{"compound": "(100) RuNiGe₂ surface", "space_group": "Pmn2₁", "system": "film 6.3 angstroms in thickness", "method": "GGA-PBEsol", "γ_surf [J m-2]": 1.9}
{"compound": "Ca2PtZn", "space_group": "Amm2", "system": "(010) surface, 8.5 Å film", "method": "GGA-PBE", "γ_surf [J m-2]": 0.7}